First-principles data

formula	space group	functional	volume per atom [Å³ per atom]
CaRu2SiP	#42	r2SCAN	16.4